First-principles data

* ordered Mg₀.₄Zn₀.₆S₀.₈Se₀.₂ (space group I-4m2): r2SCAN hole effective mass (harmonic mean over directions) 0.533 m₀
* rhombohedral BaBiO3 (space group R-3): HSE03 (remark: doubtful: the cell's symmetry or starting geometry may have kept it from a lower structure) calculated band gap 0.61 eV
* Al₄IrYSi₂ (space group P4/mmm): HSE06 calculated band gap 0.00 eV
* ScMgSi₂ (space group P4/mmm): r2SCAN (remark: without LO-TO splitting) highest phonon wavenumber at q = 0 (without LO–TO splitting) 322 cm^-1